{"formula": "ZnInGaO4", "sg": "R3m", "case": "H on O's site, ordered model, (1 Ga + 3 Zn)-coordinated O site, charge +1", "xc": "r2SCAN", "on-site IFC of H (softest axis) [eV/Å²]": 2.5, "middle eigenvalue of the on-site force-constant matrix of H [eV/Å²]": 3.0, "H self-force constant along the stiffest principal axis [eV/Å²]": 3.1}
{"formula": "amorphous 1:1:4 indium-gallium-zinc oxide", "case": "O atom (neighbours Zn at 1.96 Å (which has 4 O), Zn at 1.98 Å (4 O), Zn at 2.02 Å (4 O), Zn at 2.07 Å (5 O)), pristine structure from quench run 4, 1 eV line broadening, absolute energy scale set by the measured peak of ZnO", "xc": "r2SCAN with a full core hole", "remark": "such values missed their lab check; a learned potential made the glass", "O K-edge XANES onset energy at σ = 0.25 Mb [eV]": 531.93, "intensity-weighted mean energy of the O K-edge absorption (528–548 eV) [eV]": 538.51, "photon energy of the 1st of 4 absorption maxima at the oxygen K edge [eV]": 534.6, "energy of the 2nd of 4 maxima in the oxygen K-edge X-ray absorption spectrum [eV]": 538.0, "photon energy at the 3rd of 4 O K-edge absorption maxima [eV]": 540.9, "O K-edge XAS peak position (4th of 4 peaks) [eV]": 544.3}
{"formula": "Ca and Si co-doped wurtzite Al0.67Sc0.33N (8.33% and 8.33% of cation sites, respectively)", "case": "0 GPa, Al24Sc16Si4Ca4N48 quasirandom supercell, single configuration", "xc": "HSE06", "remark": "not checked against measurements", "a [Å]": 3.306, "lattice parameter c [Å]": 5.045}
{"formula": "quartz (SiO2)", "sg": "P3221", "case": "sodium-carbon pair (Na_i–C_Si), charge state +1, C1 symmetry", "xc": "HSE06 at r2SCAN's lattice", "⟨d(C–O)⟩ over 3 O neighbors of the defect C [Å]": 1.375}
{"formula": "K–Au pair (neutral atoms, isolated)", "case": "lowest-lying state found, central collision (b = 0), energy in the centre-of-mass frame", "xc": "scalar-relativistic LDA", "remark": "not checked against measurements", "turning-point distance for a collision energy of 1 eV [Å]": 1.885, "turning-point distance for a collision energy of 3 eV [Å]": 1.786, "turning-point distance for a collision energy of 10 eV [Å]": 1.593, "turning-point distance for a collision energy of 30 eV [Å]": 1.364, "turning-point distance for a collision energy of 100 eV [Å]": 1.093, "turning-point distance for a collision energy of 300 eV [Å]": 0.856}
{"formula": "baddeleyite-type HfO2", "case": "hafnium-site arsenic (AsHf), charge -2, spin 1/2, about C1 symmetry, nucleus: Hf with 7 O at 1.96 to 2.27 Å, 3.29 Å from the atom with the most spin", "xc": "DD-PBE0 on HSE06 geometries", "remark": "this charge is never the stable one; the isotropic part lacks core polarization", "¹⁷⁷Hf isotropic hyperfine parameter a_iso [MHz]": 5.41, "¹⁷⁷Hf anisotropic hyperfine parameter b (A∥ = a + 2b) [MHz]": 0.90}
{"formula": "clean Cu(111)", "case": "tetrakis(dimethylamido)hafnium adsorbed on a full inhibitor layer of diethyl sulfide (bound by Et2S → C4H9S* + ½ H2; 2.7 per nm²), less one molecule per cell,, supercell area of 1.48 nm²", "xc": "r2SCAN+rVV10", "shortest H–Cu distance between the molecule and the surface (H in the molecule, Cu in the surface) [Å]": 2.39, "precursor Hf height above the top non-hydrogen atom of the undisturbed layer [Å]": 1.8, "Bader charge of the adsorbate [e]": -0.01}
{"formula": "P21/c Hf0.5Zr0.5O2 with 6.25% of the cations replaced by Al, charge-balanced by O vacancies at 1.56% site concentration", "case": "0 GPa, Hf15Zr15Al2O63 quasirandom supercell, single configuration", "xc": "LDA", "average clamped static dielectric constant": 18.1, "minimum principal value of the static relative permittivity tensor at fixed strain": 15.1, "intermediate principal static κ at fixed strain": 18.6, "maximum principal static dielectric constant, strain-clamped": 20.4}
{"formula": "step WOCl4* + Si* → WOCl3* + SiCl* on the Si-terminated (112) facet of the tetragonal phase of WSi2", "xc": "RPBE//rev-vdW-DF2", "remark": "this method puts whole depositions too far uphill; the surface itself rearranges", "ΔEr (each adsorbed species calculated separately) [eV]": -0.45}
{"formula": "N dangling bond (backed by three Ga) near the interface of Al2O3 on GaN(0001)", "case": "1.1 Å into the GaN from interface 2, the N face, (000-1), of GaN against Al2O3, total charge 0, reaction: N• + H2 → N-H + H", "xc": "HISS", "remark": "one path at one site in one model; the start was held apart, and is no minimum; the released atom ends up bonded, not free; not checked against measurements", "initial-state energy on the reaction path, measured from the bare neutral dangling bond and isolated H2 [eV]": 0.63}
{"formula": "amorphous InGaO_x (In/Ga = 2/1)", "case": "O atom (bonded to 2 In and 2 Ga at 1.83 to 2.50 Å), quenched, defect-free, sample ID 2", "xc": "LAK on r2SCAN geometries", "remark": "such values missed their lab check; a learned potential made the glass", "oxygen-17 quadrupolar coupling C_Q [MHz]": -2.98}
{"formula": "amorphous 1:2:1 indium-gallium-zinc oxide", "case": "Ga atom (bonded to 4 O; 3.97 Å from the defect) at an O vacancy holding one H (charge -1; as H on metal; the missing O was bonded to 3 In and 1 Ga; nearest metals Ga at 2.3 Å, In at 2.3 Å, In at 2.4 Å, In at 2.5 Å and Zn at 3.1 Å)", "xc": "r2SCAN", "remark": "not checked against measurements; a learned potential made the glass; it may ionize in a larger cell; metals trap two of the electrons, and in HSE06 such forms are almost never as stable as charge +1; includes a lasting rearrangement of the glass; without the cell's charged background, about 0.2 eV higher per unit of positive charge; with the core hole its sign may differ", "initial-state chemical shift of the Ga 1s binding energy from its mean in the defect-free film [eV]": -0.24, "initial-state Ga 1s core-level shift (CLS) from the same atom's binding energy in the pristine structure [eV]": -0.23}
{"formula": "2H-WS2", "sg": "P63/mmc", "case": "tungsten-site tantalum (TaW)", "xc": "HSE06", "remark": "spin-orbit coupling matters here, and is left out; may be too deep; less sure for a partly filled d or f shell; this method missed its lab check", "(0/1-) defect level above the top of the valence band [eV]": 0.13, "(0/1-) defect level below the bottom of the conduction band [eV]": 1.46}
{"formula": "anatase TiO2", "case": "vacancy-aluminum pair (VO–AlTi), charge +1, atom: Ti with 5 O at 1.84 to 1.94 Å, 2.1 Å from the defect", "xc": "r2SCAN", "remark": "HSE06 may give another structure", "ground-state q_Bader(Ti) [e]": 2.28, "Δq_Bader(Ti) relative to the pristine bulk [e]": -0.05}
{"formula": "bixbyite In2O3", "sg": "Ia-3", "case": "oxygen-site hydrogen (HO), +1 charge state, 1 × 10²⁰ defects per cm³, at 300 K within the relaxation time approximation, excluding scattering by free carriers", "xc": "PBEsol (partly with r2SCAN force constants) + T-matrix and Boltzmann transport", "remark": "the same calculation in r2SCAN missed its lab check on dopants that give free carriers; the defect's scattering is probably a little low; rough, as an atom is too loosely held to be harmonic", "ν at 50% cumulative κL [THz]": 1.2, "MFP below which phonons contribute 50% of the lattice thermal conductivity [nm]": 140}
{"formula": "the gas-phase ion-pair formation e⁻ + Sc(OMe)2 → Sc(OMe)⁺ + OCH3⁻ + e⁻", "xc": "B2GP-PLYP-D3(BJ)//ωB97X-D3(BJ)", "remark": "not checked against measurements", "0 K thermochemical limit for the reaction [eV]": 9.47}